Calculated properties

| Formula | Case | Method | Remark | Electron-impact total ionization cross section (TICS) at 10 eV [Å²] | Electron-impact total ionization cross section (TICS) at 12 eV [Å²] | Electron-impact total ionization cross section (TICS) at 15 eV [Å²] | Electron-impact total ionization cross section (TICS) at 20 eV [Å²] | Electron-impact total ionization cross section (TICS) at 30 eV [Å²] | Electron-impact total ionization cross section (TICS) at 50 eV [Å²] |
|---|---|---|---|---|---|---|---|---|---|
| gaseous SH(NMe2) | name: (dimethylamido)hydridosulfur | binary-encounter-Bethe (BEB) theory on G0W0 levels//ωB97X-D3(BJ) | not checked against measurements | 0.174 | 0.815 | 2.07 | 4.82 | 8.86 | 12.0 |